compound	case	functional	zero-point energy [eV]
gaseous InCl2(hfac)⁻	doublet, anion of: dichloro(hexafluoroacetylacetonato)indium	ωB97X-D3(BJ)	1.834